Computed values

Task: estimate the PBE result for α-tantalum hemicarbide (No. 164) (15 GPa).
Answer: ρλ along the c-axis 19.49 10⁻¹⁶ Ω m²

Q: What does PBE give for Fe3Pd2 (No. 139)?
A: The N(E) within ~0.2 eV of E_F is 0.716 states/eV per atom, the spin polarization near the Fermi level is -61.98 % and the max. atomic spin moment m_s is 2.970 Bohr magnetons.